Computed values

Task: estimate the transition-state theory on rev-vdW-DF2//r²SCAN+rVV10 result for RuO4 adsorbed on a full inhibitor layer of butanal (bound by butanal → C4H7O* + ½ H2; 3.8 per nm²), less one molecule per cell, on clean ruthenium (0001) surface (surface cell area 1.57 nm², p = 10 Pa) (remark: not checked against measurements; its electronic state is in doubt; with estimated vibrations).
Answer: base-10 logarithm of the equilibrium fractional coverage of the intact adsorbate at 250 °C, without reactions 0.0